[DD-PBE0 on HSE06 geometries] anatase (TiO₂), Mg_Ti–Hᵢ complex, charge 0, spin 1/2, about Cs symmetry, nucleus: Ti with 6 O at 1.84 to 2.06 Å, 2.06 Å from the atom with the most spin, the higher in isotropic coupling's size of 2 such (remark: this charge is never the stable one): isotropic ⁴⁷Ti hyperfine coupling a = 3.07 MHz, axial ⁴⁷Ti hyperfine coupling b (A∥ = a + 2b) = -0.18 MHz, quadrupole coupling eQVzz/h of ⁴⁷Ti = 15.4 MHz, net spin on the atom (in its Voronoi cell) = -0.023 electrons
[HSE06] tetragonal SrTiO₃, Cr_Ti, charge 0, spin 1, about C1 symmetry, nucleus: Ti with 6 O at 1.87 to 2.06 Å, 3.86 Å from the atom with the most spin, mean of 2 alike (remark: hardly checked against measurements for such a metal; some of the distortion may be the host's own): isotropic ⁴⁷Ti hyperfine coupling a = 0.87 MHz, axial ⁴⁷Ti hyperfine coupling b (A∥ = a + 2b) = 0.02 MHz